Computed values

- InGaZnO₄ (amorphous, low density, 5.53 g/cm³), O atom (bonded to 2 In and 1 Ga at 1.91 to 2.13 Å), defect-free, melt-quenched sample 6: DFT-r2SCAN (remark: such values missed their lab check; a learned potential made the glass) ¹⁷O quadrupolar coupling constant C_Q 4.78 MHz, asymmetry ηQ of the quadrupole coupling tensor 0.15